First-principles data

* amorphous InGaZnO4, In atom (neighbours O at 2.06, 2.09, 2.11 and 2.17 Å; nearest metal Zn at 2.98 Å; 2.07 Å from the defect) at an O vacancy (charge +1; the missing O was bonded to 3 In and 1 Ga; nearest metals In at 2.1 Å, In at 2.2 Å, In at 2.3 Å, Ga at 2.3 Å and Ga at 3.3 Å): HSE06 on r2SCAN geometries (remark: a learned potential made the glass; it may ionize in a larger cell; this form is never the stable one in HSE06) s-orbital spin population in the atom's PAW sphere 0.032 electrons, p-orbital spin population in the atom's PAW sphere 0.025 electrons, d component of the site-projected spin magnetisation (PAW sphere) 0.010 electrons